When Y2NiGaGe5 (Amm2, no. 38) is calculated with r²SCAN, the spectral width of the hyperbolic regime is 0.00 eV and the average interband dielectric loss factor ε″ over the 800–2500 nm band is 39. When ScAgIn (P-6m2, no. 187) is calculated with r²SCAN, the EFG tensor eigenvalue V_zz for Sc is -2.93 ×10²¹ V/m², the asymmetry parameter η of the Sc EFG tensor is 0.00, the absolute value of the nuclear quadrupole coupling constant of scandium is 15.6 MHz, the highest ν_NQR(Sc) is 3.34 MHz, the EFG tensor eigenvalue V_zz for Ag is 11.7 ×10²¹ V/m² and the asymmetry parameter η of the Ag EFG tensor is 0.00. When Ti2InN (R-3m, no. 166) is calculated with r²SCAN, the colour parameter L* is 79, the CIELAB a* (+ red, − green) is -4, the yellowness (b*) is 2 and the colour coordinate C* (CIELAB) is 4. When Sr4CdZn (P4/mmm, no. 123) is calculated with r²SCAN, the absorption cross section per unit volume of a small sphere in water from 400 to 700 nm is 54 μm²/μm³ and the absorption cross section per unit volume of a small sphere in water from 700 to 1350 nm is 7.2 μm²/μm³. We ran r2SCAN+U on Sr3CaNi2W2O12 (P1) and found that its abs(m_spin) on Ni (SOC) is 1.71 μ_B. We ran HSE on GaAlS3 (P2_1/m, no. 11) and found that its calculated smallest valence-to-conduction band separation at the same k-point is 3.07 eV and its calculated band gap with SOC is 2.68 eV. When CrNi5Pd2 (I4/mmm, no. 139) is calculated with r²SCAN, the Im ε_inter at ħω = 0.5 eV is 120, the Im ε_inter at ħω = 0.75 eV is 80, the Im ε_inter at ħω = 1 eV is 56, the Im ε_inter at ħω = 1.25 eV is 52, the Im ε_inter at ħω = 1.5 eV is 40 and the Im ε_inter at ħω = 2 eV is 25. We ran r2SCAN+rVV10 on Ba2SrIn2Bi4 (C2/m, no. 12) and found that its absolute value of the nuclear quadrupole coupling constant of strontium is 14.1 MHz, its highest ν_NQR(Sr) is 2.16 MHz, its EFG tensor eigenvalue V_zz for In is 7.84 ×10²¹ V/m², its asymmetry parameter η of the In EFG tensor is 0.81, its absolute value of the nuclear quadrupole coupling constant of indium is 146 MHz and its highest ν_NQR(In) is 23.0 MHz. We ran r2SCAN+U on Rb2AgFeF6 (Fm-3m, no. 225) and found that its atomic volume is 16.3 Å^3/atom. We ran r2SCAN + SOC on C24H28O11S2 (C2, no. 5) and found that its spin-orbit-induced spin splitting in the valence band is 0.00 meV and its magnitude of the conduction-band spin splitting is 0.00 meV. We ran r2SCAN+rVV10 on Pb3Po2At2 (C2/m, no. 12) and found that its formation enthalpy is -0.41 eV per atom. When Ba4InI2Br (P2/m) is calculated with r2SCAN+rVV10, the first-neighbor distance r(Ba–In) is 3.36 Å, the first-neighbor distance r(Ba–Br) is 3.40 Å and the first-neighbor distance r(Ba–I) is 3.58 Å. We ran r2SCAN + SOC on CrRh2 (P63/mmc) and found that its magnetocrystalline anisotropy constant is 1.21 MJ/m³ and its magneto-crystalline anisotropy energy E_MCA is 0.30 meV per magnetic atom. We ran r²SCAN on Ta6MoOs (I4/mmm, no. 139) and found that its mean Bader charge on tantalum atoms is 0.37 e, its mean Bader charge on molybdenum atoms is -0.38 e and its mean Bader charge on osmium atoms is -1.83 e. When Sr8In (I4/mmm, no. 139) is calculated with r²SCAN, the first-neighbor distance r(Sr–Sr) is 3.79 Å and the first-neighbor distance r(Sr–In) is 3.93 Å. When SrNi2Sn (P6_3/mmc, no. 194) is calculated with r²SCAN, the real part ε_1 of the complex permittivity for 633 nm light is 0.36 and the imaginary dielectric function ε_2(633 nm) is 10. When Heusler ErCu2In is calculated with r²SCAN, the number of electrons in occupied 5d states per Er atom is 2.5, the occupied Er 5d band center relative to the Fermi level is -2.43 eV, the number of electrons in occupied 3d states per Cu atom is 9.7, the occupied Cu 3d band center relative to the Fermi level is -3.12 eV, the number of electrons in occupied 5s states per In atom is 1.1 and the occupied In 5s band center relative to the Fermi level is -6.23 eV. When Na3CaCe2S6 (C2/m) is calculated with r²SCAN, the formation enthalpy is -2.02 eV per atom. We ran HSE on TlZnAlF6 (Imma, no. 74) and found that its calculated E_g is 6.70 eV. We ran r2SCAN+rVV10 on Ag2AsSe5 (P1, no. 1) and found that its mean Bader charge on silver atoms is 0.36 e, its mean Bader charge on arsenic atoms is 0.48 e and its mean Bader charge on selenium atoms is -0.24 e. When KBe2CrF8 (R-3) is calculated with r2SCAN+U, the number of electrons in occupied 3p states per K atom is 6.0, the occupied K 3p band center relative to the valence band maximum is -10.12 eV, the number of electrons in occupied 3d states per Cr atom is 3.8, the occupied Cr 3d band center relative to the valence band maximum is -1.93 eV, the number of electrons in occupied 2p states per F atom is 5.6 and the occupied F 2p band center relative to the valence band maximum is -3.23 eV. We ran r²SCAN on Sc6P2S (P2_1/c, no. 14) and found that its electronic DOS at the Fermi energy is 0.87 per eV per atom. We ran r2SCAN+rVV10 on Tl3U2PuTe6 (C2/m) and found that its maximum local spin magnetic moment μ_spin within a sphere is 5.11 μ_B. When TlCu3S2 (C2/m, no. 12) is calculated with r²SCAN, the calculated smallest valence-to-conduction band separation at the same k-point is 0.70 eV and the calculated band gap with SOC is 0.42 eV. When LuIrSi (Pnma, no. 62) is calculated with r²SCAN, the electronic DOS at the Fermi energy is 0.28 per eV per atom. When ThZrGe2O8 (I-4m2) is calculated with r²SCAN, the mean Bader charge on thorium atoms is 2.88 e, the mean Bader charge on zirconium atoms is 2.77 e, the mean Bader charge on germanium atoms is 2.46 e and the mean Bader charge on oxygen atoms is -1.32 e. We ran r2SCAN+rVV10 on C8H4N16O2 (P2_1/c, no. 14) and found that its calculated smallest valence-to-conduction band separation at the same k-point is 1.57 eV. When Y(TeO3)F (P2_1/m, no. 11) is calculated with r2SCAN shifted to the HSE06 gap, the photon energy hν at the 1 per micron onset of direct absorption is 4.62 eV, the calculated absorption edge offset above E_g is 0.08 eV, the photon energy hν at the 10 per micron onset of direct absorption is 5.47 eV, the direct contribution to the absorption coefficient at 589 nm is 0.00 per μm and the η_max of an ideal 0.5 μm thick solar cell (direct transitions only) is 0.0 %. We ran r²SCAN on TiTaCr4 (F-43m, no. 216) and found that its G-modulus is 90.6 GPa, its modulus of elasticity is 241 GPa, its Poisson coefficient is 0.33, its calculated density is 9.00 g/cm3, its bulk modulus is 236 GPa and its A_U is 0.07. When KLuMnS3 (Cmcm, no. 63) is calculated with r²SCAN, the electron effective mass m* is 3.30 m_e. We ran r²SCAN on Li4GdOsO6 (C2, no. 5) and found that its number of electrons in occupied 5d states per Gd atom is 1.3, its occupied Gd 5d band center relative to the valence band maximum is -3.93 eV, its number of electrons in occupied 4f states per Gd atom is 7.1, its occupied Gd 4f band center relative to the valence band maximum is -2.92 eV, its number of electrons in occupied 5d states per Os atom is 5.3 and its occupied Os 5d band center relative to the valence band maximum is -4.21 eV. We ran r²SCAN on SrYAgS3 (C2/m) and found that its electron effective mass along [010] is 0.35 m_e, its c-axis electron effective mass is 0.37 m_e and its conduction-band effective mass along the bc-plane normal is 1.1 m_e.